Computed values

According to r2SCAN+rVV10, WHf2S2Se4 (space group C2) has a mean distance d_avg of the 6 nearest atoms from the W site of 2.529 Å.
At the DFT-r2SCAN level, ZrWSn2S8 (space group C2/m, no. 12) shows a mean distance d_avg of the 6 nearest atoms from the W site of 2.416 Å.
At the rVV10 level, WPt2Se4Te2 (space group C2/m, no. 12) shows a mean distance d_avg of the 6 nearest atoms from the W site of 2.630 Å.